First-principles data

When the carbon self-interstitial paired with the carbon self-interstitial in 4H-SiC [#186] (4H polytype, charge 0, Cs symmetry, local vibrational mode: the highest of 7, shared by the defect's C and C) is calculated with r2SCAN, the mode frequency (harmonic) is 1604 cm^-1, the harmonic frequency with both ¹²C atoms of the defect replaced by ¹³C is 1548 cm^-1 and the harmonic LVM frequency ω with ¹³C instead of ¹²C at one neighbour 1.42 Å from the defect C atom is 1598 cm^-1.
When electron-induced dipolar dissociation (DD) of an isolated YS molecule into Y⁺ and S⁻ is calculated with CCSD(T)//ωB97X-D3(BJ) (remark: not checked against measurements; a ground state's spin is unsure), the thermodynamic energy threshold E_thr at 0 K is 9.34 eV.
When an extra Co atom in amorphous Si3N4 (charge 0, mean over cells) is calculated with r2SCAN (remark: not checked against measurements; a learned potential made the glass; charge or spin leaves the guest in some cells; the guest binds to a flaw of the glass in some cells; an electronic state is unsure; a lower path may be missing), the migration barrier over 10 Å from the lowest-energy site is 2.69 eV.
When an O atom (bonded to 3 Ga; 2.80 Å from the defect) at an O vacancy holding one H (charge +1; as H on metal; the missing O was bonded to 3 Ga; nearest metals Ga at 1.7 Å, Ga at 1.8 Å, Ga at 2.4 Å, Ga at 3.0 Å and Ga at 3.1 Å) in non-crystalline Ga2O3 is calculated with r2SCAN (remark: not checked against measurements; a learned potential made the glass; includes a lasting rearrangement of the glass; without the cell's charged background, about 0.2 eV higher per unit of positive charge; with the core hole its sign may differ), the initial-state O 1s core-level binding energy shift relative to the O average in the defect-free film is 0.71 eV and the defect-induced initial-state shift in the O 1s binding energy of the same atom is 0.74 eV.
We ran r²SCAN ΔSCF on r²SCAN+rVV10 geometries on an N atom (in C2H7AlN; bonded to 2 H and Al; accepting 2 H bonds from N, donating an H bond to N) of the adsorbed product of the step N-AlEt2* + NH3 → N-AlEt(NH2)* + C2H6 (earlier: AlEt3 monomer binds at N-H and loses Et as C2H6) on NH2/H-terminated AlN(10-10) (one NH2 on each top-layer Al, one H on each top-layer N) (θ = 1.08 nm⁻²) (remark: its lab check passed, but had no case like this; the product may have lower forms) and found that its N 1s XPS binding energy referred to the vacuum level of the surface before adsorption and calibrated to a single measured peak is 401.69 eV, its N 1s CLS relative to the substrate component is 0.82 eV, its initial-state component of the N 1s binding energy shift with respect to the substrate line is -0.24 eV and its N 1s core-level shift from the substrate line (final-state part only) is 1.06 eV.
When B trapped at a vacancy of Al in Ni3Al [Pm-3m] (B next to 8 Ni) is calculated with r2SCAN (remark: run without spin, though r2SCAN would give the crystal moments), the q_Bader(B) is -0.12 e and the B Bader volume is 8.7 Å3.
We ran scalar-relativistic r²SCAN on an isolated pair of neutral S and Hg atoms (lowest electronic state found, the interaction energy over the bare nuclei's repulsion) (remark: not checked against measurements) and found that its φ(r = 0.3 Å) is 0.122, its φ(r = 0.35 Å) is 0.0962, its φ(r = 0.4 Å) is 0.0765, its φ(r = 0.45 Å) is 0.0611, its φ(r = 0.5 Å) is 0.0493 and its φ(r = 0.6 Å) is 0.0333.
We ran transition-state theory on rev-vdW-DF2//r²SCAN+rVV10 on the reaction [C4H9S]* + Mo(C6H6)2 → [C4H9S]Mo(C6H6)* + C6H6 at a full inhibitor layer of butanethiol (bound by BuSH → C4H9S* + ½ H2; 5.9 per nm²), less one molecule per cell, on clean molybdenum (110) surface (surface cell area 1.54 nm², p = 10 Pa) (remark: not checked against measurements; from a constrained structure, not a true saddle; its electronic state is in doubt; with estimated vibrations) and found that its decadic logarithm of the rate coefficient in s⁻¹ for reaction out of the adsorbed state at 250 °C is -39.4.